Computed values

Crystal & Symmetry & Method & Result \\
\hline
Pt3Sn2Se6 & R3m, rhombohedral & HSE06 with spin-orbit coupling & HSE06-calculated overall uniaxial share of spin polarisation at the conduction band edge 35 %; E_g^dir − E_g (HSE06+SOC) 0.44 eV; valley splitting at the valence band maximum (HSE06) 0.000 meV \\
SnC2SbH7 & R3m & HSE06 with spin-orbit coupling & HSE06-calculated overall uniaxial share of spin polarisation at the conduction band edge 50 %; E_g^dir − E_g (HSE06+SOC) 0.00 eV; valley splitting at the valence band maximum (HSE06) 0.000 meV \\
Ca2ZnBiAs & Cmc21, orthorhombic & HSE06 with spin-orbit coupling & HSE06-calculated overall uniaxial share of spin polarisation at the conduction band edge 80 %; valley splitting at the valence band maximum (HSE06) 0.000 meV; E_g^dir − E_g (HSE06+SOC) 0.01 eV \\